DFT results

tetragonal YC2 (space group #139), Y-site Mo, sublattice concentration 1/16 by DFT (r2SCAN) → unit cell dimension a 3.644 Å, c-axis length 6.161 Å, ⟨d_NN⟩ (dopant site, 10-fold coordination) 2.476 Å, lattice volume change on a per-atom basis -2.102 %